DFT results

* magnesium oxide in Fm-3m, Ti_Mg-V_O associate, lowest formation energy configuration for each q: DD-r2SCAN (remark: the supercell may bias an open shell's anisotropy; not checked against measurements) lowest principal value of the elastic dipole (positive if it expands the crystal) (charge +1, Fermi level at the valence band top) 2.4 eV, middle principal value of the elastic dipole (positive if it expands the crystal) (charge +1, Fermi level at the valence band top) 4.5 eV, highest principal value of the elastic dipole (positive if it expands the crystal) (charge +1, Fermi level at the valence band top) 4.9 eV
* tantalum in Im-3m, Ga_Ta: r²SCAN (remark: not checked against measurements) solution energy (against bulk Ga) -0.39 eV
* NbAl3 in I4/mmm, Ag migration by the vacancy mechanism, on Al's site, paired with a vacancy of Al: optB86b-vdW on r2SCAN geometries (remark: not checked against measurements) solute-vacancy binding energy (positive if they attract) -0.16 eV
* a-In–Ga–Zn–O with cation ratio In:Ga:Zn = 1:2:1, In atom (bonded to 5 O; 3.82 Å from the defect) at interstitial H (charge -1; as H on metal; nearest metals Ga at 1.6 Å, In at 2.1 Å, Zn at 2.9 Å, Zn at 3.4 Å and Zn at 3.4 Å): r²SCAN (remark: such values missed their lab check, which had only other elements; a learned potential made the glass; usually not the lowest form at this charge; includes a lasting rearrangement of the glass) quadrupole coupling C_Q of ¹¹⁵In -255 MHz, field-gradient asymmetry η 0.69
* bilayer of α-In2Se3-type In2S3 (fourfold side up) on α-In2Se3-type In2S3 (fourfold side down) in AbBcA AcBbA stacking, 2 GPa pressure applied perpendicular to the layers, first letter is the lowest site, anion sites in capitals: r2SCAN+rVV10 (remark: not checked against measurements; a layer's own planes slip at some shifts, so it may keep its form only by symmetry) energy (enthalpy) relative to AbBcA BaCcB stacking 215.71 meV per unit cell, interlayer spacing between the facing atomic planes 3.445 Å
* gas-phase oxidative addition Mo(EtCp)2 + HI → MoH(EtCp)2I: r2SCAN-D4//ωB97X-D3(BJ) (remark: the same calculation in ωB97M-V missed its lab check on transition metals' reaction enthalpies) reaction enthalpy at 298 K -197.3 kJ/mol
* a Si dangling bond (backed by three C) with added Br near the interface of SiO2 on the polar faces of 4H-SiC, 0.8 Å into the 4H-SiC from interface 1, the Si face, (0001), of 4H-SiC against SiO2: HSE (remark: one site in one model; shallow levels aren't counted; a lower structure may be missing; its depth differs with its charge) stable charge across the gap of 4H-SiC 0.00 e
* F-terminated m-ZrO2(-111) (18.0 F nm⁻²), reaction Zr(dmae)2* + 2 F* → Zr vacancy + ZrF2(dmae)2(g) (dmae = 2-dimethylaminoethoxide) at a top Zr atom (originally bonded to 6 F; already out on the surface, 6.4 Å from its lattice site), after surface restructuring, in a cell of 1.33 nm²: rev-vdW-DF2//r2SCAN+rVV10 (remark: not checked against measurements; includes a rearrangement of the surface; the surface has many rebuilt forms, and lower ones may exist; the surface is metastable, as it has a lower form) desorption energy of the etch product 3.26 eV
* MFM capacitor at 0 V (ferroelectric: tetragonal P4mm PbTiO3 (001), both electrodes: Au (001)), film 16 cation planes thick, TiO2/PbO terminations (bottom/top), fcc Au strained to the film, abrupt interfaces and a single domain, P pointing up, reached by spontaneous polarization reversal from down, plane 1 next to the bottom interface: r2SCAN+rVV10 (remark: not checked against measurements; the electrode is strained by up to 5.7%) density of states at the Fermi level in cation plane 1 0.018 per eV per cation, density of states at the Fermi level in cation plane 2 0.0052 per eV per cation, density of states at the Fermi level in cation plane 3 0.0014 per eV per cation, density of states at the Fermi level in cation plane 4 0.00030 per eV per cation, density of states at the Fermi level in cation plane 5 7.1e-05 per eV per cation, density of states at the Fermi level in cation plane 6 2.7e-05 per eV per cation
* aqueous reaction of water with the SiCN model cluster SiF3-N(CH3)2 that breaks the Si–N bond, 3 additional explicit water molecules, pure water, associative mechanism: ωB97M-V/SMD//B3LYP-D4 (remark: this method missed its lab check; in ωB97M-V/SMD it lies below a neighboring minimum, so is no barrier from that side; a structure keeps a stray imaginary mode) Gibbs energy of the second transition state relative to the separated reactants (H transfer, 25 °C) 28.9 kJ/mol
* monoclinic HfO2 in P21/c, C on O's site next to Y on Hf's site, charge +2, at a 3-fold site of O, C1 symmetry, local vibrational mode: the 2nd highest of 2, mainly a stretch of O-C: r²SCAN (remark: its lab check passed, but had no case like this) harmonic wavenumber 897 cm-1, harmonic wavenumber (¹³C in place of ¹²C at the defect's C) 876 cm-1, harmonic wavenumber (¹⁸O in place of ¹⁶O at an O 1.43 Å from the defect's C) 883 cm-1
* cubic indium phosphide in F-43m, Ge_P, net spin moment: 1 μB for charge 0, 0 μB for charge -1: r²SCAN (remark: such energies were too low in their lab check) vertical emission energy if radiative (electron capture at charge 0) 0.78 eV, vertical photoionization energy (hole release from charge 0) 0.25 eV
* cubic diamond (carbon), Ge_C-C_i associate, charge -2, Cs symmetry, local vibrational mode: the 4th highest of 5 found about its light atoms, mostly of atoms other than the defect's C: r²SCAN (remark: the defect has a further local mode, which wasn't calculated) share of the mode's kinetic energy (on a C 1.38 Å from the defect's C) 0.38, share of the mode's kinetic energy (on a nearby C, the higher in share of 2 such) 0.23, share of the mode's kinetic energy (on a nearby C, the lower in share of 2 such) 0.10
* polar orthorhombic (Pca21) Hf0.5Zr0.5O2 with C on 3.12% of the anion sites and compensating vacancies on 3.12% of the O sites, stress-free, one quasi-random Hf16Zr16C2O60 cell: r2SCAN+rVV10 volume per cation site 33.65 Å³, mean polar displacement of the anions from their fluorite sites 0.242 Å
* amorphous In-Ga-Zn oxide (In:Ga:Zn = 3:1:1), O atom (bonded to 2 In and 1 Zn; 3.11 Å from the defect) at an O vacancy holding one H (charge -1; as H on metal; the missing O was bonded to 2 In and 1 Ga; nearest metals In at 2.0 Å, Ga at 2.2 Å, In at 2.3 Å, In at 3.4 Å and Ga at 3.6 Å): r²SCAN (remark: not checked against measurements; a learned potential made the glass; metals trap two of the electrons, and in HSE06 such forms are almost never as stable as charge +1; without the cell's charged background, about 0.2 eV higher per unit of positive charge; with the core hole its sign may differ) initial-state O 1s binding-energy shift (relative to its element's mean in the defect-free film) -0.57 eV, initial-state O 1s binding-energy shift (relative to the same atom without the defect) -0.23 eV
* gas-phase [Ni(tmeda)Cl2] + Cl ⟶ [Ni(CH3N(CH3)CH2CHN(CH3)CH3)Cl2] + HCl, tmeda: tetramethylethylenediamine: r2SCAN-D4//ωB97X-D3(BJ) (remark: the same calculation in ωB97M-V missed its lab check on transition metals' reaction enthalpies; spin-contaminated) reaction enthalpy at 298 K -100.4 kJ/mol
* amorphous SiO2 with 4.1 OH per nm², reaction O-H* + SiH3(NsBu2) → O-SiH3* + HNsBu2 (first ligand exchange; NsBu2 = di-sec-butylamido), 1.45 nm² cell: transition-state theory on HSE06-D3(BJ)//r2SCAN+rVV10 (remark: r2SCAN+rVV10 missed its lab check on barriers; one patch of a glass that a learned potential made; the products lie above the transition state) log10 of the rate constant of crossing the barrier in s⁻¹ (from an intermediate, 100 °C) 11.2, log10 of the rate constant of crossing the barrier in s⁻¹ (from an intermediate, 200 °C) 11.6, log10 of the rate constant of crossing the barrier in s⁻¹ (from an intermediate, 300 °C) 11.8, log10 of the rate constant of crossing the barrier in s⁻¹ (from an intermediate, 400 °C) 12.0
* ruthenium monosilicide in Pm-3m, vacancy-mediated Sb diffusion, starting from Sb_Ru + V_Ru, lowest-energy pair with Sb moved to the Si site: RPBE on r2SCAN geometries (remark: the same calculation in r2SCAN missed its lab check; may not be converged with the cell's size; an upper bound) activation energy of diffusion at a fixed vacancy concentration 2.31 eV
* pristine (110) face of NiAl, ordered monolayer of the carboxylic acid C13H26O2 (R-COOH → RCOO* + ½ H2, R = dodecyl): optB88-vdW on rev-vdW-DF2 geometries (remark: this kind of calculation missed its lab check) packing density with the lowest energy per molecule (out of 3.46 and 4.33) 4.33 molecules/nm²
* gas-phase dissociation Sn(OH)(iPr-amd)⁺ → Sn(iPr-amd) + OH⁺, iPr-amd: N,N'-diisopropylacetamidinato: ωB97M-V//ωB97X-D3(BJ) (remark: not checked against measurements) dissociation energy at 0 K 9.65 eV
* amorphous In-Ga-Zn oxide (In:Ga:Zn = 3:2:1), O atom (bonded to 1 In and 2 Ga; 2.62 Å from the defect) at an O vacancy holding one H (charge -1; as H on metal; the missing O was bonded to 2 In and 2 Ga; nearest metals Ga at 1.7 Å, Ga at 1.9 Å, In at 2.9 Å, In at 3.4 Å and In at 3.4 Å): r²SCAN (remark: not checked against measurements; a learned potential made the glass; it may ionize in a larger cell; metals trap two of the electrons, and in HSE06 such forms are almost never as stable as charge +1; includes a lasting rearrangement of the glass; without the cell's charged background, about 0.2 eV higher per unit of positive charge; with the core hole its sign may differ) initial-state O 1s binding-energy shift (relative to its element's mean in the defect-free film) 0.01 eV, initial-state O 1s binding-energy shift (relative to the same atom without the defect) 0.05 eV
* a-In–Ga–Zn–O with cation ratio In:Ga:Zn = 4:1:1, In atom (bonded to 4 O; to 5 O without the defect; 2.51 Å from the defect) at an O vacancy holding one H (charge +1; as H on metal; the missing O was bonded to 4 In; nearest metals In at 2.1 Å, In at 2.3 Å, In at 2.5 Å, In at 2.6 Å and Ga at 3.3 Å): HSE06 on r2SCAN geometries (remark: such values missed their lab check, which had only other elements; a learned potential made the glass) quadrupole coupling C_Q of ¹¹⁵In -277 MHz
* a-In–Ga–Zn–O with cation ratio In:Ga:Zn = 1:1:2, Zn atom (bonded to 3 O; to 4 O without the defect; 1.92 Å from the defect) at an O vacancy (charge 0; the missing O was bonded to 1 In, 1 Ga and 2 Zn; nearest metals Zn at 1.8 Å, In at 1.9 Å, Zn at 1.9 Å, Ga at 2.5 Å and Zn at 3.4 Å): r²SCAN (remark: not checked against measurements; a learned potential made the glass; with the core hole its sign may differ) initial-state Zn 1s binding-energy shift (relative to its element's mean in the defect-free film) 0.85 eV, initial-state Zn 1s binding-energy shift (relative to the same atom without the defect) 0.66 eV
* wurtzite AlN co-doped with Mg (16.7% of cation sites) and Ti (16.7% of cation sites), (0001) layer under equibiaxial strain of 0%, one Al32Mg8Ti8N48 special quasi-random cell, domain-wall-free polarity inversion through the h-BN-like layered structure: r²SCAN (remark: the same calculation in r2SCAN+rVV10 missed its lab check; real films switch at far lower fields) intrinsic coercive field from the path's steepest slope (forward) 25.6 MV/cm, intrinsic coercive field from the path's steepest slope (backward) 24.9 MV/cm